Simulation summary

electron-impact cracking of SiHF2Cl gas to SiHFCl⁺ + F + 2e⁻ by B2GP-PLYP-D3(BJ)//ωB97X-D3(BJ) (remark: not checked against measurements) => thermochemical threshold energy at 0 K 14.77 eV
monoclinic (P21/c) ZrO2 with N on 3.12% of the anion sites and compensating vacancies on 1.56% of the O sites, stress-free, Zr32O61N2 cell by r²SCAN+rVV10 => monoclinic angle 99.3 degrees, volume per cation site 35.17 Å³
silanol-terminated SiO2(101) in the α-cristobalite structure, αOH = 4.9 OH/nm² (single silanols only), reaction O-Sn(NMe2)3* + NH3 → O-Sn(NH2)(NMe2)2* + HNMe2 (co-reactant's ligand exchange; following O-H* + Sn(NMe2)4 → O-Sn(NMe2)3* + HNMe2; the grafted Sn is bonded to one O of the surface), A = 1.63 nm² per surface cell by transition-state theory on HSE06-D3(BJ)//r²SCAN+rVV10 (remark: r2SCAN+rVV10 missed its lab check on barriers; the products lie above the transition state) => log10 of the rate of crossing the barrier in s⁻¹ (from the gas at 1 Torr, per free site, 100 °C) 3.7, log10 of the rate of crossing the barrier in s⁻¹ (from the gas at 1 Torr, per free site, 200 °C) 3.1, log10 of the rate of crossing the barrier in s⁻¹ (from the gas at 1 Torr, per free site, 300 °C) 2.8, log10 of the rate of crossing the barrier in s⁻¹ (from the gas at 1 Torr, per free site, 400 °C) 2.5, log10 of the rate constant of crossing the barrier in s⁻¹ (from the adsorbed state, 100 °C) 5.4, log10 of the rate constant of crossing the barrier in s⁻¹ (from the adsorbed state, 200 °C) 6.7
amorphous In-Zn oxide (In:Zn = 1:5), In atom (neighbours O at 2.06, 2.08, 2.10, 2.16 and 2.18 Å; nearest metal Zn at 2.90 Å; 2.93 Å from the defect) at an O vacancy (charge +2; the missing O was bonded to 3 In; nearest metals In at 2.1 Å, In at 2.3 Å, In at 2.9 Å, Zn at 2.9 Å and Zn at 3.1 Å) by HSE06 on r²SCAN geometries (remark: such values missed their lab check, which had only other elements; a learned potential made the glass; includes a lasting rearrangement of the glass) => quadrupole coupling C_Q of ¹¹⁵In 334 MHz, field-gradient asymmetry η 0.60
pseudomorphic Ag film on Au(110), 3 ML film by r²SCAN+rVV10 => work function 4.20 eV, shortest distance from the first layer to substrate Au 2.88 Å, Bader charge per atom of the first layer 0.16 e, magnitude of the top layer's Hirshfeld spin moment per atom 0.00 μB, top layer's d-band centre relative to the Fermi level -4.28 eV
bare Ru(0001), C atom (in C4CrO4; bonded to O and Cr, and to 2 Ru of the surface) of reacted Cr(CO)6 (split into C4CrO4 (on Ru) and 2 × CO (on Ru)), coverage 0.99 per nm² by RPBE ΔSCF on r²SCAN+rVV10 geometries (remark: its lab check passed, but had no case like this; other products may be lower) => core-level C 1s binding energy (from the Fermi level, calibrated to one measured line) 284.83 eV
reaction [MoO2(OH)2(H2O)] + C6H6O2 ⇌ [MoO2(C6H5O2)(OH)(H2O)] + H2O in aqueous solution, ligand, in any protonation state: catecholate by r²SCAN-D4/SMD//B3LYP-D4 with no outer waters (remark: not checked against measurements, and ωB97M-V/SMD's mean absolute error on binding constants is 8.1 log units) => log10 of the equilibrium constant at 25 °C 0.9
parallel-stacked heterobilayer of SnS2 on ZrS2 switched from AbC AbC to AbC BcA by interlayer sliding, stacking written from the bottom layer up, anion sites capitalized, lattice mismatch fully accommodated by strain by r²SCAN+rVV10 (remark: not checked against measurements) => sliding barrier (out of AbC AbC stacking) 20.99 meV per unit cell, sliding barrier per area (out of AbC AbC stacking) 1.804 meV/Å², sliding barrier (out of AbC BcA stacking) 7.86 meV per unit cell, peak interlayer shear stress (out of AbC AbC stacking) 381 MPa
β-Si3N4 (P63/m), Ga incorporated on the Si sublattice, charge 0, spin 1/2, about Cs symmetry, nucleus: Si with 4 N at 1.73 to 1.74 Å, 3.35 Å from the atom with the most spin, mean of 4 alike by DFT-HSE06 (remark: the isotropic part lacks core polarization) => isotropic ²⁹Si hyperfine coupling a 4.45 MHz, axial ²⁹Si hyperfine coupling b (A∥ = a + 2b) -0.50 MHz
gas-phase dissociative ionization e⁻ + tBu-dad → (CH3)2CNCHCHNC(CH3)3⁺ (rearranged) + CH3 + 2 e⁻, parent molecule: 1,4-di-tert-butyl-1,4-diazabutadiene by r²SCAN-D4//ωB97X-D3(BJ) => thermochemical threshold energy at 0 K 8.01 eV
tetragonal Ni8Bi8SI (P4), r2SCAN lattice parameters and atomic positions by LAK => mean Fermi velocity 3.33 ×10⁵ m/s
NH3* + Br* → NH2* + HBr* on Si-terminated C54-TiSi2(111) by RPBE//rev-vdW-DF2 (remark: not checked against measurements) => reaction energy (each species adsorbed separately) 0.77 eV
a-In-Ga-O (cation ratio In:Ga = 2:1), Ga atom (neighbours O at 1.82, 1.84, 1.85 and 1.88 Å; nearest metal In at 3.05 Å; 4.75 Å from the defect) at an O vacancy (charge +1; the missing O was bonded to 2 In and 2 Ga; nearest metals Ga at 1.8 Å, In at 2.5 Å, Ga at 2.6 Å, In at 2.8 Å and Ga at 3.4 Å) by DFT-r2SCAN (remark: a learned potential made the glass; it may ionize in a larger cell; this form is never the stable one in HSE06) => net s spin on the atom (in its PAW sphere) 0.006 electrons, net p spin on the atom (in its PAW sphere) 0.005 electrons, net d spin on the atom (in its PAW sphere) 0.000 electrons
gas-phase reaction GaCl2(NHMe) → GaHCl2 + HN=CH2 by CCSD(T)//PBE0-D3(BJ) (remark: not checked against measurements) => activation enthalpy at 298 K (one step) 184.8 kJ/mol
amorphous In-Ga-Zn-O (In:Ga:Zn = 1:1:4), O atom (bonded to 4 Zn at 1.94 to 2.00 Å), non-defective cell, melt-quench realization 1 by DFT-r2SCAN (remark: such values missed their lab check; a learned potential made the glass) => quadrupole coupling C_Q of ¹⁷O -1.72 MHz, field-gradient asymmetry η 0.61
Si dangling bond with back-bonds to two Si and one Ge near the interface between the HfO2/SiO2 bilayer and Si0.5Ge0.5(001) pseudomorphic to Si, 0.6 Å into the Si0.5Ge0.5 from interface 4, the lower (001) face of Si0.5Ge0.5 against SiO2, total charge 0, reaction: Si• + H2 → Si-H + H by r²SCAN + transition-state theory with a kT/h prefactor (remark: one path at one site in one model; the released atom ends up bonded, not free; the products have a lower arrangement; the same calculation in HSE06 missed its lab check) => log10 of the zero-point-corrected reverse rate per second (at 125 °C) 5.1, log10 of the zero-point-corrected reverse rate per second (at 400 °C) 8.5